Simulation summary

monoclinic HfAgRbTe3 (P21/m) by AMSET without the carriers' screening of phonons (r2SCAN's bands fitted to HSE06's, with spin-orbit coupling) => AMSET-calculated hole mobility μ_h at 600 K 18 cm²/Vs, maximum p-type power factor at 600 K from AMSET 5.6 μW/(cm K²), AMSET-predicted Seebeck coefficient α at n_h = 10¹⁹ cm⁻³ and T = 600 K 334 uV/K, figure of merit zT at 600 K and optimal hole doping, using an assumed value of κ_l 0.28, hole mobility μ_h at 600 K along the second-highest-mobility axis (AMSET) 15 cm²/Vs, Fröhlich scattering rate for holes in the pristine material at 600 K 201.5 per ps
cubic Tc2TaTi (Fm-3m) by r2SCAN => shear modulus G 106 GPa, E 277 GPa
orthorhombic InNbHf2 (Cmcm), spin-orbit: if heavy by Eliashberg theory (on r2SCAN's linear response, with PBEsol's spin-orbit correction) => superconducting transition temperature from isotropic Eliashberg theory 1.9 K, r2SCAN superconducting critical temperature from the anisotropic Eliashberg equations with any spin–orbit coupling (SOC) correction applied 2.0 K, electron-phonon coupling constant λ 0.57, logarithmic moment ω_log of the Eliashberg spectral function at the r2SCAN level, after any spin-orbit correction 13.2 meV, Sommerfeld constant from r2SCAN with any spin-orbit coupling correction included 12.54 mJ/(mol K²), clean-limit London penetration depth (r2SCAN, with any spin-orbit correction) 91 nm
tetragonal In2CdSc (P4/mmm) by r2SCAN => formation energy from the elements -0.4 eV/atom
orthorhombic V3CAs (Cmcm) by PBEsol => formation energy from the elements -0.6 eV/atom
orthorhombic strontium cerate by BSE on r2SCAN => O K-edge linear dichroism 1.12 Mb, BSE core-exciton binding energy of the first O K-edge peak 1.0 eV
orthorhombic GaSr2(001) (Pnma) by r2SCAN+rVV10 => workfunction 2.5 eV
chalcopyrite copper aluminum sulfide by HSEsol => magnetic moment per atom 0.0 μB per atom